Compound	Symmetry	Method	States at the Fermi level [per eV per atom]
Rh2SbO6	P42/mnm	r2SCAN	0.21
Zn4Ag5Mg	P4/mmm	r2SCAN	0.23
ScPd3Pt	C2/m	r2SCAN	0.55
Fe3Y4C5	C2/m	r2SCAN	0.34
MgIn	P4/mmm	r2SCAN	0.35
MgIn14Bi	Amm2	r2SCAN	0.41
Ga9Co3Tb2	Cmcm	r2SCAN	0.36
Yb3Co	Pnma	r2SCAN	1.52
CoIr2Ge4	C2/m	r2SCAN	0.46
MoCoGe	Pnma	r2SCAN	0.47
AlPdDy	Pnma	r2SCAN	0.42
AgY2Si3	Imm2	r2SCAN	0.31
Fe6YSi6	P6/mmm	r2SCAN	0.34
Au3LaSr2	Cmmm	r2SCAN	0.69
Ni2La3Ca2	C2/m	r2SCAN	0.57
Ga3MgBa2	Cm	r2SCAN	0.55
Ca5Pd	Pmma	r2SCAN	0.79
Y4PSe3	I4/mmm	r2SCAN	0.37
Sn2GaAu4Sb	P2/m	r2SCAN	0.44
Al5Ni2Ce	Immm	r2SCAN	0.38
Ni12PrB6	Cmc21	r2SCAN	0.45
Zr3Mn	Immm	r2SCAN	0.97
PuSF	P4/nmm	r2SCAN	0.18
SnCuPt2	Pmmn	r2SCAN	0.29
Sc3HfIr4	I4/mmm	r2SCAN	0.50
Pt2PdIn	P21/m	r2SCAN	0.38
Pt5LaGe2	Immm	r2SCAN	0.45
HfAgSr2S5	Cmc21	r2SCAN	0.31
RhTiBaP2	I-4m2	r2SCAN	0.40
Au3Zn13	Amm2	r2SCAN	0.32
Sr2NiZn2As3	P63/mmc	r2SCAN	0.31
AgNi6Fe	P4/mmm	r2SCAN	0.76